First-principles data

phonons alone in PBEsol, at 300 K gives Zr₂B₂C (R-3m) an electron MFP at 300 K of 40.3 nm.
phonons alone in PBEsol, at 300 K predicts that Pd5CuZn3 (I4mm) has an electron MFP at 300 K of 35.5 nm.
phonons alone in r²SCAN, at 300 K predicts that LiPd₂Cu₂ (I4/mmm) has an electron MFP at 300 K of 34.7 nm.
phonons alone in PBEsol, at 300 K gives MgCuBe₄ (F-43m) an electron MFP at 300 K of 11.6 nm.
phonons alone in PBEsol, at 300 K gives NaPt₃O₆ (Cmmm) an electron MFP at 300 K of 20.6 nm.
phonons alone in PBEsol, at 300 K predicts that K₂Mo₃ReO₁₂ (R-3m) has an electron MFP at 300 K of 22.2 nm.
phonons alone in PBEsol, at 300 K gives LiCuSb (F-43m) an electron MFP at 300 K of 13.9 nm.
phonons alone in PBEsol, at 300 K predicts that ZrSi2 (P42/nmc) has an electron MFP at 300 K of 13.2 nm.
phonons alone in r²SCAN, at 300 K predicts that Ta₂Nb₂V₇Ge (R-3m) has an electron MFP at 300 K of 1.1 nm.
phonons alone in PBEsol, at 300 K predicts that KZr₅N₆ (P-3m1) has an electron MFP at 300 K of 3.6 nm.
phonons alone in PBEsol, at 300 K predicts that CsPt₉CuSiAs₂ (Amm2) has an electron MFP at 300 K of 6.5 nm.
phonons alone in PBEsol, at 300 K gives Ni₃GaTe₂ (P6₃/mmc) an electron MFP at 300 K of 6.7 nm.
phonons alone in PBEsol, at 300 K gives Ti₂InC (P6₃/mmc) an electron MFP at 300 K of 18.8 nm.
phonons alone in PBEsol, at 300 K gives ScBeSi (P-6m2) an electron MFP at 300 K of 10.2 nm.
phonons alone in PBEsol, at 300 K gives MgIr₂Sn₂ (Pmmn) an electron MFP at 300 K of 8.1 nm.
phonons alone in r²SCAN, at 300 K predicts that Hf2CdN (P63/mmc) has an electron MFP at 300 K of 7.8 nm.